First-principles data

Within HSE06 on r2SCAN geometries, Cu substituting for Ga at the P core of the Lomer edge dislocation in cubic GaP (F4̄3m, cubic) (Burgers vector 1/2⟨110⟩, line along ⟨110⟩, glide plane (001), core structure: 5/7 ring, one defect per 15.4 Å of line) (remark: not checked against measurements; the crystal between the cell's cores is strongly sheared) is found to have a thermodynamically stable defect charge state at the core, midgap Fermi level of -2 e, a stable q (bulk site, E_F − E_V = E_g/2) of -2 e, a Fermi level above the bulk VBM at which the defect in the bulk changes between charge states 0 and -1 of 0.22 eV and a Fermi level above the bulk VBM at which the defect in the bulk changes between charge states -1 and -2 of 0.80 eV.

Rh_i in amorphous LaAlO₃ (Fermi energy at midgap) was studied in HSE06 on r2SCAN geometries (remark: not checked against measurements; a learned potential made the glass), where its thermodynamically stable charge state equals 1 e.

Mn_i in amorphous Si₂N₂O (Fermi energy at midgap) was studied in PBEsol on r2SCAN geometries (remark: not checked against measurements; a learned potential made the glass; no lower charge was tried; the guest binds to a flaw of the glass in some cells; this method may prefer other sites), where its thermodynamically stable charge state equals 0.00 e.

Within PBEsol on r2SCAN geometries, an extra Mg atom in amorphous Y2O3 (Fermi level at mid-gap) (remark: not checked against measurements; a learned potential made the glass) is found to have a thermodynamically stable charge state of 2 e.

Within HSE06 on r2SCAN geometries, Rh_i in amorphous Nb₂O₅ (Fermi energy at midgap) (remark: not checked against measurements; a learned potential made the glass) is found to have a thermodynamically stable charge state of 3 e.

Within HSE06 on r2SCAN geometries, Si-site V in the core of the 30° Si-core Shockley partial in cubic SiC (F4̄3m, cubic) (Burgers vector 1/6⟨112⟩, line along ⟨110⟩, glide plane (111), core structure: glide set, with its core atoms paired along the line, one defect per 12.3 Å of line) (remark: not checked against measurements) is found to have a thermodynamically stable defect charge state at the core, midgap Fermi level of 0.00 e, a stable q (bulk site, E_F − E_V = E_g/2) of 1 e, a charge transition level ε(+1/0) at the dislocation core, relative to the bulk VBM of 0.90 eV, a charge transition level ε(0/-1) at the dislocation core, relative to the bulk VBM of 1.95 eV, a Fermi level above the bulk VBM at which the defect in the bulk changes between charge states +1 and 0 of 1.16 eV and a Fermi level above the bulk VBM at which the defect in the bulk changes between charge states 0 and -1 of 2.08 eV.

Al-site Ge in the core of the 30° Al-core Shockley partial in cubic AlSb (F4̄3m, cubic) (Burgers vector 1/6⟨112⟩, line along ⟨110⟩, glide plane (111), core structure: glide set, with its core atoms paired along the line, one defect per 17.5 Å of line) was studied in HSE06 on r2SCAN geometries (remark: not checked against measurements), where its thermodynamically stable defect charge state at the core, midgap Fermi level equals 1 e, its stable q (bulk site, E_F − E_V = E_g/2) equals 1 e, its Fermi level above the bulk VBM at which the defect in the bulk changes between charge states +1 and 0 equals 1.18 eV and its Fermi level above the bulk VBM at which the defect in the bulk changes between charge states 0 and -1 equals 1.50 eV.

O interstitial at the 30° Shockley partial dislocation in cubic C (Fd3̄m, cubic) (Burgers vector 1/6⟨112⟩, line along ⟨110⟩, glide plane (111), core structure: glide set, with its core atoms paired along the line, one defect per 10.1 Å of line) was studied in HSE06 on r2SCAN geometries (remark: not checked against measurements), where its thermodynamically stable defect charge state at the core, midgap Fermi level equals 0.00 e and its stable q (bulk site, E_F − E_V = E_g/2) equals 0.00 e.

W_i in amorphous GeSe (Fermi energy at midgap) was studied in r2SCAN+rVV10 on r2SCAN geometries (remark: not checked against measurements; a learned potential made the glass; no lower charge was tried), where its thermodynamically stable charge state equals 0.00 e.

an additional Rb atom in porous low-k organosilicate (SiCOH) containing two CH3 groups for every three Si (Fermi energy at midgap) was studied in DD-PBE0 on r2SCAN geometries (remark: not checked against measurements; the glass is a bond-switching model), where its thermodynamically stable charge state equals 1 e.

Within HSE06 on r2SCAN geometries, As-site Sb in the core of the 30° As-core Shockley partial in cubic GaAs (F4̄3m, cubic) (Burgers vector 1/6⟨112⟩, line along ⟨110⟩, glide plane (111), core structure: glide set, with its core atoms paired along the line, one defect per 16.0 Å of line) (remark: not checked against measurements) is found to have a thermodynamically stable defect charge state at the core, midgap Fermi level of 0.00 e and a stable q (bulk site, E_F − E_V = E_g/2) of 0.00 e.

Within HSE06 on r2SCAN geometries, interstitial Cu at the In core of the 30° Shockley partial in InP (F-43m) (Burgers vector 1/6⟨112⟩, line along ⟨110⟩, glide plane (111), core structure: glide set, with its core atoms paired along the line, one defect per 16.7 Å of line) (remark: not checked against measurements) is found to have a most stable charge state at the dislocation core with the Fermi level 65% of the way up the gap of 1 e and a ground-state charge of the defect in bulk material away from the dislocation, Fermi level 65% of the gap above the valence band edge of 1 e.

Within HSE06 on r2SCAN geometries, arsenic on the nitrogen sublattice at a threading mixed dislocation with b = 1/3⟨11-23⟩ in hexagonal AlN (P6₃mc, hexagonal) (Burgers vector b = 1/3⟨11-23⟩, ξ ∥ [0001], glide plane (11̄00), most stable core structure found, defect spacing of 10.0 Å along the dislocation line) (remark: not checked against measurements) is found to have a thermodynamically stable defect charge state at the core, midgap Fermi level of 0.00 e, a stable q (bulk site, E_F − E_V = E_g/2) of 0.00 e, a charge transition level ε(+2/+1) at the dislocation core, relative to the bulk VBM of 2.59 eV, a charge transition level ε(+1/0) at the dislocation core, relative to the bulk VBM of 2.60 eV, a charge transition level ε(0/-1) at the dislocation core, relative to the bulk VBM of 3.15 eV and a charge transition level ε(-1/-2) at the dislocation core, relative to the bulk VBM of 3.39 eV.

Within HSE06 on r2SCAN geometries, an extra Mo atom in amorphous Al2SiO5 (Fermi level at mid-gap) (remark: not checked against measurements; a learned potential made the glass; a higher charge may be more stable) is found to have a thermodynamically stable charge state of 2 e.

Ni_i in amorphous La₂O₃ (Fermi energy at midgap) was studied in HSE06 on r2SCAN geometries (remark: not checked against measurements; a learned potential made the glass), where its thermodynamically stable charge state equals 2 e.

Within HSE06 on r2SCAN geometries, rhodium interstitial in amorphous SiBCN with 8% hydrogen (Fermi energy at midgap) (remark: not checked against measurements; the glass is a bond-switching model; no lower charge was tried; the guest binds to a flaw of the glass in some cells; charge or spin leaves the guest in some cells) is found to have a thermodynamically stable charge state of 1 e.